| compound | space group | functional | heat of formation [eV atom⁻¹] | measured |
|---|---|---|---|---|
| NiAs-type PtSn | P63/mmc | DFT (LDA) | -0.50 | formation enthalpy = -117 kJ/mol (NiAs type, 298 K) |